| Formula | Space group | Case | Theory | Result | measured |
|---|---|---|---|---|---|
| Ag2 Au2 La1 | No. 139 | (1 0 0) facet, thickness t = 4.0 Å | HISS | average DOS within approximately ±0.2 eV of the Fermi level 0.676 states/eV per atom | - |
| Ag1 In1 Se2 | No. 166 | aluminum replacing silver (Al$_{Ag}$), sublattice concentration 1/7 | r2SCAN+D3(BJ)-ATM | calculated ε(lowest unoccupied) − ε(highest occupied) 0.000 eV | - |
| Bi1 Ga2 Sn2 | No. 139 | (1 0 1) facet, thickness t = 7.5 Å | DFT (LDA) | calculated energy band gap 0.00 eV | - |
| NaAlPb2O6 | R3 | Li substituting for Na, 1 in 4 | MACE-MPA-0 (machine-learned potential) | energy of substitution -0.51 eV | - |
| CdI2-type CoBr$_2$ | - | two-dimensional (2D) nanosheet, 4 ML | r2SCAN+rVV10 | magnetic moment 1.00 Bohr magnetons per atom | - |
| Ba2 La1 Nb1 O6 | No. 12 | - | HSE12 | calculated widest gap in the density of states around E$_F$ 5.102 eV; calculated ε(lowest unoccupied) − ε(highest occupied) 5.102 eV | - |
| Mg1 Nb2 S4 | No. 58 | (1 0 0) facet, thickness t = 11.5 Å | MACE-MPA-0 (machine-learned potential) | surface formation energy 1.23 J m-2 | - |
| Br4 Cs5 H1 | No. 139 | (1 1 0) facet, thickness t = 10.7 Å | DFT-HSE06 | film thickness measured between the outermost atomic centers 7.314 angstrom; min. internuclear distance 3.099 angstrom | - |
| Bi1 O4 P1 | No. 63 | selenium replacing oxygen (Se$_{O}$) (site 2 of 2), x_Se = 12.5% | r2SCAN+rVV10 | calculated widest gap in the density of states around E$_F$ 3.163 eV; calculated ε(lowest unoccupied) − ε(highest occupied) 3.163 eV | undoped Bi1 O4 P1 (phase not stated): band gap 3.7 eV |
| As4 Ca5 P4 | No. 12 | neutral calcium vacancy (V$_{Ca}$) (site 2 of 3), 26-atom supercell | DFT-r2SCAN | calculated widest gap in the density of states around E$_F$ 0.891 eV | - |
| Ag2 Br4 Hg1 | No. 42 | - | DFT-PBEsol | cell volume per atom 30.7 Å³/atom | - |
| Li2 Mg1 Na2 Te4 Zn1 | No. 8 | - | DFT-HSE06 | transverse wave speed c$_T$ in a polycrystalline solid 1.811 km/s; Debye temperature from elastic wave velocities 199.3 K | - |
| La1 Mg1 Sn1 | No. 139 | (1 0 0) facet, thickness t = 4.5 Å | DFT-r2SCAN | surface formation energy 1.00 J m-2 | - |
| Ag1 Al4 Ni3 | No. 123 | neutral aluminum on the silver site (Al$_{Ag}$), 32-atom simulation cell, with respect to the elemental phases | DFT-r2SCAN | formation energy 0.50 eV | - |
| Hg2 S3 Se3 Zn4 | No. 1 | neutral sulfur interstitial (S$_{i}$), 24-atom simulation cell, with respect to the elemental phases | DFT-r2SCAN | formation energy 1.60 eV | - |
| Au1 Ge4 Pt3 Sr2 | No. 115 | neutral platinum vacancy (V$_{Pt}$) (4-fold site), 30-atom supercell | r2SCAN+SOC | average DOS within approximately ±0.4 eV of the Fermi level 0.408 states/eV per atom | - |